Be2Sn2SbP3 in C2 was studied in DFT (r2SCAN), where its magnetization M equals 0.0 μB per atom. Within HSE06+D3, SnHgAg2Te4 in I-42m, no. 121 is found to have a magnetization M of 0.0 μB per atom. Zr3Tl2S6 in C2/m, no. 12 was studied in DFT (r2SCAN), where its magnetization M equals 0.0 μB per atom. Within DFT (r2SCAN), In3Bi2O8 in C2/m, no. 12 (remark: the magnetic order is undecided) is found to have a magnetization M of 0.1 μB per atom.